First-principles data

the gas-phase dissociative electron attachment e⁻ + AlF(NH2) → AlF + NH2⁻ | r2SCAN-D4//ωB97X-D3(BJ) (remark: not checked against measurements) | minimum energy thermochemically required for the reaction at 0 K: 1.99 eV
amorphous ternary oxide containing indium and gallium in a mole ratio of 3 to 1, Ga atom (bonded to 4 O; 3.54 Å from the defect) at interstitial H (charge -1; as H on metal; nearest metals Ga at 1.5 Å, Ga at 3.0 Å, In at 3.0 Å, Ga at 3.1 Å and Ga at 3.2 Å) | LAK on r2SCAN geometries (remark: such values missed their lab check; a learned potential made the glass; usually not the lowest form at this charge) | gallium-71 quadrupolar coupling C_Q: 15.2 MHz
amorphous InGaZnO4 of low density (5.53 g/cm³), In atom (bonded to 5 O; 2.78 Å from the defect) at interstitial H (charge -1; as a hydroxyl; nearest metals Ga at 2.4 Å, In at 2.8 Å, In at 2.8 Å, Ga at 2.9 Å and Zn at 2.9 Å) | HSE06 on r2SCAN geometries (remark: such values missed their lab check, which had only other elements; a learned potential made the glass; it may ionize in a larger cell; metals trap two of the electrons, and in HSE06 such forms are almost never as stable as charge +1; includes a lasting rearrangement of the glass) | ¹¹⁵In quadrupolar coupling constant C_Q: -284 MHz
amorphous phase of AlN, one Ar atom, bottleneck of one cell, d(center–nearest atom) = 1.41 Å in the unperturbed host, guest–host d_min = 2.11 Å for Ar···Al | PBE0-D3(BJ) on r2SCAN+rVV10 geometries (remark: not checked against measurements; a learned potential made the glass; bonds of the glass change; one of the path's saddles is unconfirmed, so the barrier may be too low; a lower path may be missing) | bottleneck energy of the easiest permeation path through the glass, relative to the permeant in vacuum: 6.36 eV | diffusion energy barrier ΔE_diff (top of the easiest pathway through the glass, with the lowest-energy site as zero): 4.87 eV
reconstruction of the clean β-phase Ga2O3 (010) face, decorated with 10.2 hydrogen adatoms per nm², surface unit cell of 1.37 nm² | r2SCAN+rVV10 (remark: a rebuilt layer, which a real surface needn't reach; from a provisional projection) | average H–Ga ICOHP of added H bonded to 1 Ga: -6.22 eV | ⟨ICOBI⟩(H–Ga), added H, CN_Ga = 1: 0.85
H-adsorbed monolayer MoS2 at a coverage of 1.4 H nm⁻², surface unit cell of 1.40 nm² | r2SCAN+rVV10 (remark: from a provisional projection) | average H–S ICOHP of added H bonded to 1 S: -6.06 eV | ⟨ICOBI⟩(H–S), added H, CN_S = 1: 0.75
the gas-phase dissociative electron attachment e⁻ + WO(NMe2) → W(NMe2) + O⁻ | r2SCAN-D4//ωB97X-D3(BJ) (remark: not checked against measurements) | minimum energy thermochemically required for the reaction at 0 K: 6.30 eV
the reaction SiClF* → SiCl* + F* on Si-terminated NiSi2(111) | harmonic transition-state theory on rev-vdW-DF2 (remark: this method missed its lab check on barriers) | log10(k_f/s⁻¹) at 200 °C: 6.0 | log10(k_f/s⁻¹) at 300 °C: 7.2 | log10(k_f/s⁻¹) at 400 °C: 8.0 | log10 of the backward rate constant in site⁻¹ s⁻¹ at 300 °C and unit coverages: 5.3
wz-ZnO:Na,Al with 4.17% Na and 4.17% Al as percentages of all cation sites, zero pressure, one Zn44Na2Al2O48 SQS | LDA (remark: not checked against measurements) | static dielectric constant perpendicular to c at fixed strain: 9.00 | static dielectric constant along c at fixed strain: 9.80
the gas-phase abstraction Rh(Me-amd)(CO)2 + H → Rh(CH3NC(CH2)NCH3)(CO)2 + H2, Me-amd: N,N'-dimethylacetamidinate | PW6B95-D3(BJ)//ωB97X-D3(BJ) (remark: the same calculation in ωB97M-V missed its lab check on activation energies) | enthalpy of activation at 298 K (doublet pathway, from separated reactants): 22.0 kJ/mol
gas-phase addition of NH3 to WO2Cl2 to form WO(NH2)(OH)Cl2 | PW6B95-D3(BJ)//ωB97X-D3(BJ) (remark: not checked against measurements) | ΔH of reaction at 298 K: -8.6 kJ/mol
diffusion of the pair of substitutional Ge and a vacancy on Si sites along the Σ19 (331)[1-10] symmetric tilt grain boundary in diamond-cubic Si, q = 0 | r2SCAN (remark: not checked against measurements; not relaxed in its magnetic state) | energy of the segregated defect minus that of the same defect in bulk Si: -1.09 eV
isolated Cd⁰–Bi⁰ atom pair, lowest electronic state found, relative to the separated-atom limit | scalar-relativistic r2SCAN (remark: not checked against measurements) | E_int at R = 0.9 Å: 544.8 eV | E_int at R = 1 Å: 348.6 eV | E_int at R = 1.1 Å: 225.3 eV
bare tungsten(110), pentakis(dimethylamido)tantalum adsorbed on a full inhibitor layer of (dimethylamino)trimethylsilane (bound by SiMe3(NMe2) → SiC5H14N* + ½ H2; 2.0 per nm²), 1.48 nm² surface unit cell | rev-vdW-DF2//r2SCAN+rVV10 (remark: not checked against measurements) | E_ads of the molecule (negative = bound): -0.54 eV
shorted metal/GaN/metal structure ((0001)-oriented wurtzite film, Hf(0001) electrodes), 8 cation planes thick, hcp Hf strained to fit the film, single domain | PBEsol on r2SCAN+rVV10 geometries (remark: the same calculation in r2SCAN+rVV10 missed its lab check; an interface reacted; a band edge may be pinned at the Fermi level; includes any change in the interface's bonding) | electron barrier with polarization pointing away from the electrode minus that with it pointing toward the electrode: -1.14 eV
Mg(EtCp)2 adsorbed on hydroxylated α-Al2O3(0001), with 15.3 bridging OH per nm², molecular adsorbate, areal density 0.73 nm⁻² | RPBE-D3//r2SCAN+rVV10 (remark: not checked against measurements; partly dissociated, with a bond stretched by over 18%) | ΔE_ads (negative means binding): -1.60 eV
normal spinel Al2MgO4, Cr atom occupying a Mg lattice site | HSE06 (remark: this method missed its lab check on levels) | ZPL (h⁺ capture at q = 0): 3.71 eV | E_rel (h⁺ capture at q = 0): 1.32 eV | average phonon energy for hole capture in charge state 0: 85 meV | lower-bound estimate of the Huang–Rhys parameter S for hole trapping in charge state 0: 15.5 | classical hole capture barrier from the configuration coordinate diagram (initial charge 0): 1.09 eV | vertical emission energy for radiative hole capture by the 0 state: 2.39 eV
rutile-structured TiO2 with 2 aluminum substituted for titanium and 1 missing oxygen atom per 8 formula units, film orientation: (100), biaxial strain: -2%, configuration: lowest-energy found, space group: P1, axes: ideal rutile, single domain, T: 0 K, strain fixed | LDA (remark: the same calculation in r2SCAN+rVV10 missed its lab check; undoped rutile TiO2 comes out much too soft) | lowest principal value of the static dielectric constant κ: 26.1 | intermediate principal static dielectric constant: 38.9 | static relative permittivity ε_r (maximum principal value): 54.3
an isolated pair of neutral F and Hf atoms, lowest electronic state found, relative to the separate atoms | scalar-relativistic PBE0 (remark: not checked against measurements) | E_int at R = 0.2 Å: 10149.9 eV | E_int at R = 0.25 Å: 6206.6 eV | E_int at R = 0.3 Å: 4016.3 eV | E_int at R = 0.35 Å: 2668.7 eV | E_int at R = 0.4 Å: 1830.2 eV | E_int at R = 0.45 Å: 1295.8 eV
a-In–Ga–Zn–O with cation ratio In:Ga:Zn = 1:2:1, O atom (neighbours Ga at 1.89 Å (which has 4 O), In at 2.22 Å (5 O), In at 2.23 Å (5 O), In at 2.44 Å (6 O); 1.75 Å from the defect) at an O vacancy (charge +2; the missing O was bonded to 2 In and 1 Ga; nearest metals Ga at 2.0 Å, In at 2.0 Å, In at 2.9 Å, In at 3.4 Å and Ga at 3.5 Å), spectral broadening 1 eV, measured ZnO peak used as the energy calibration standard | r2SCAN with half a core hole (remark: not checked against measurements; a learned potential made the glass; includes a lasting rearrangement of the glass) | σ_peak (O K-edge absorption, 1st of 2 peaks): 1.44 Mb | σ_peak (O K-edge, 2nd of 2 peaks): 0.80 Mb
a-In–Ga–Zn–O with cation ratio In:Ga:Zn = 4:2:3, Ga atom (bonded to 4 O; 3.48 Å from the defect) at interstitial H (charge +1; as a hydroxyl; nearest metals In at 2.7 Å, Ga at 2.7 Å, In at 2.8 Å, In at 2.8 Å and Ga at 3.2 Å) | r2SCAN (remark: not checked against measurements; a learned potential made the glass; without the cell's charged background, about 0.2 eV higher per unit of positive charge; with the core hole its sign may differ) | initial-state gallium 1s core-electron binding energy minus its mean value in the film without defects: -0.05 eV | defect-induced initial-state shift in the Ga 1s binding energy of the same atom: 0.07 eV
gaseous Ni(O2CH), name: (formato)nickel | CCSD(T)//ωB97X-D3(BJ) (remark: not checked against measurements) | vertical ionization energy: 8.62 eV | first adiabatic ionization energy: 8.42 eV | vertical electron affinity (VEA): 0.73 eV
OH⁻-induced cleavage in water of the Ge–Si bond in a Ge(OSiH3)2(SiH3)-SiH3 cluster representing SiGe below its native oxide layer, microsolvated by 3 extra waters, 1 mol/L etchant, associative route | PBE0-D3(BJ)/SMD//B3LYP-D4 (remark: this method missed its lab check; rough, as its top isn't a saddle; ωB97M-V's barriers for Ge and SiGe are far above those from measured etch rates) | largest free energy barrier at 25 °C measured from the reactants or any preceding minimum: 74.6 kJ/mol | lg(k/s⁻¹) per bond from Eyring theory at 25 °C and c(etchant) = 1 mol/L: -0.3
bare ruthenium(0001), reaction Ta(NMe2)5 → Ta(NMe2)4* + NMe2* (Ta(NMe2)5 = pentakis(dimethylamido)tantalum) at a full inhibitor layer of acetylacetone (enol) (bound by Hacac → C5H7O2* + ½ H2; 2.5 per nm²), surface cell area 1.57 nm², p = 10 Pa | transition-state theory on optB88-vdW//r2SCAN+rVV10 (remark: not checked against measurements; from a constrained structure, not a true saddle; the final products' energy is unknown; the inhibitors move aside, over an unknown barrier; with estimated vibrations) | log10 of the site-normalized net reaction rate in s⁻¹ at 150 °C, with competing channels neglected: -23.5 | log10 of the site-normalized net reaction rate in s⁻¹ at 250 °C, with competing channels neglected: -20.3 | log10 of the site-normalized net reaction rate in s⁻¹ at 350 °C, with competing channels neglected: -18.1